OH-terminated amorphous SiO₂ (4.1 OH nm⁻²), tricarbonyl(trimethylenemethane)ruthenium adsorbed on a full inhibitor layer of phenylphosphonic acid (bound by PhPO3H2 + OH* → PC6H6O3* + H2O; 3.4 per nm²), less one molecule per cell,, 1.45 nm² supercell, gas pressure 10 Pa
functional: transition-state theory on HSE06-D3(BJ)//r2SCAN+rVV10
remark: not checked against measurements; one patch of a glass that a learned potential made; the slab has a lower form; with estimated vibrations
lg θeq for molecular adsorption at 250 °C, with no reactions considered: -6.1

OH-terminated amorphous HfO₂ (6.7 OH nm⁻²), reaction [C3H3N2]H* + Hf(NMe2)4 → [C3H3N2]Hf(NMe2)3* + HNMe2 (Hf(NMe2)4 = tetrakis(dimethylamido)hafnium) at a full inhibitor layer of imidazole (bound by imidazole + OH* → C3H3N2* + H2O; 3.3 per nm²), less one molecule per cell,, 1.19 nm² supercell
functional: optB88-vdW//r2SCAN+rVV10
remark: not checked against measurements; an unconfirmed saddle; one patch of a glass that a learned potential made; other bonds change too
apparent barrier (transition state vs. separated reactants): -1.36 eV
ΔE‡ (from the adsorbed state): 0.17 eV

TiN(100) (clean surface), reaction [C7H5O2]* + Ru(tmm)(CO)3 → [C7H5O2]Ru(tmm)(CO)2* + CO (Ru(tmm)(CO)3 = tricarbonyl(trimethylenemethane)ruthenium) at a full inhibitor layer of benzoic acid (bound by PhCOOH → C7H5O2* + ½ H2; 5.6 per nm²), 1.78 nm² supercell
functional: rev-vdW-DF2//r2SCAN+rVV10
remark: not checked against measurements; a structure isn't fully relaxed; from a constrained structure, not a true saddle; its electronic state is in doubt; other bonds change too
apparent barrier (transition state vs. separated reactants): 15.65 eV
ΔE‡ (from the adsorbed state): 15.98 eV

bare Cu(111), reaction [C6H5N]H* + SiH2(NEt2)2 → [C6H5N]SiH2(NEt2)* + HNEt2 (SiH2(NEt2)2 = bis(diethylamino)silane) at a full inhibitor layer of aniline (bound by aniline → C6H6N* + ½ H2; 5.4 per nm²), less one molecule per cell,, 1.48 nm² cell
functional: r2SCAN+rVV10
remark: not checked against measurements
reaction energy from the separated reactants to the adsorbed products: 1.61 eV
overall energy change of reaction from isolated reactants to isolated products: 1.34 eV